Calculated properties

compound & symmetry & theory & mean electron effective mass [m_e] \\
\hline
tetragonal AuBr₂Cs₃ & I4/mmm & WC & 0.51 \\